Computed values

DFT (PBEsol) run on SrGe2S3 [P-3m1, #164] finished: directional harmonic mean hole mass ⟨1/mh*⟩⁻¹ = 0.254 m0, GH = 41.32 GPa, VRH Young's modulus = 102.2 GPa, elastic constant C11 = 113.3 GPa, elastic constant C12 = 29.31 GPa
DFT (PBEsol) run on ordered CdSiP1.5As0.5 [C2, #5] finished: directional harmonic mean hole mass ⟨1/mh*⟩⁻¹ = 0.223 m0, GH = 38.19 GPa, VRH Young's modulus = 98.59 GPa, Γ-point frequency of the computational cell's topmost phonon branch = 472.9 cm-1, Poisson's ratio νH in the Hill approximation = 0.291, longitudinal sound velocity vl (polycrystalline) = 5.473 km/s
HSEsol run on Li2GaScO4 [I-4, #82] (remark: doubtful) finished: directional harmonic mean hole mass ⟨1/mh*⟩⁻¹ = 6.527 m0
r²SCAN+D3(BJ) run on AlClIBr [P1, #1] (remark: doubtful) finished: directional harmonic mean hole mass ⟨1/mh*⟩⁻¹ = 3.017 m0
mTASK run on barium metaniobate (BaNb2O6) [C2/m, #12] (remark: doubtful) finished: directional harmonic mean hole mass ⟨1/mh*⟩⁻¹ = 1.347 m0
r²SCAN+D3(BJ) run on Cs2Ag2SiC3 [Pmm2, #25] (remark: doubtful) finished: directional harmonic mean hole mass ⟨1/mh*⟩⁻¹ = 1.376 m0
DFT (PBEsol) run on ordered Mg0.6Hg0.4O [R-3m, #166] (remark: doubtful) finished: directional harmonic mean hole mass ⟨1/mh*⟩⁻¹ = 1.014 m0
DFT (PBEsol) run on ordered AgGaSe0.5S0.5Te [C2, #5] finished: directional harmonic mean hole mass ⟨1/mh*⟩⁻¹ = 0.213 m0, GH = 17.17 GPa, VRH Young's modulus = 45.12 GPa, Γ-point frequency of the computational cell's topmost phonon branch = 312.9 cm-1, AgGaSeTe–AgGaSTe mixing energy (I212121 endmembers as reference) = -1.216 meV atom⁻¹, Poisson's ratio νH in the Hill approximation = 0.314
DFT-LDA run on KLaGe2O6 [Imm2, #44] (remark: doubtful) finished: directional harmonic mean hole mass ⟨1/mh*⟩⁻¹ = 1.168 m0
r2SCAN meta-GGA run on Cs2OsZnC6N6 [Fm-3m] finished: directional harmonic mean hole mass ⟨1/mh*⟩⁻¹ = 1.614 m0, 50th-percentile optical transition energy = 8.624 eV
r2SCAN meta-GGA run on ScAlTa2O8 [P2/m, #10] finished: directional harmonic mean hole mass ⟨1/mh*⟩⁻¹ = 1.862 m0
DFT (PBEsol) run on CdAlPS [R3m] finished: directional harmonic mean hole mass ⟨1/mh*⟩⁻¹ = 0.333 m0, GH = 30.85 GPa, VRH Young's modulus = 81.25 GPa, elastic constant C11 = 118.9 GPa, elastic constant C12 = 49.48 GPa
mBEEF run on ordered YHf0.5Ti0.5NO2 [C2, #5] finished: directional harmonic mean hole mass ⟨1/mh*⟩⁻¹ = 1.122 m0
r²SCAN+D4 run on Rb4TeSe [P4/mmm] (remark: doubtful) finished: directional harmonic mean hole mass ⟨1/mh*⟩⁻¹ = 2.688 m0
DFT (PBEsol) run on Rb2NaZrOF5 [I4mm] (remark: doubtful) finished: directional harmonic mean hole mass ⟨1/mh*⟩⁻¹ = 4.077 m0
rVV10 run on GaBrI2 [P-1, #2] (remark: doubtful) finished: directional harmonic mean hole mass ⟨1/mh*⟩⁻¹ = 0.963 m0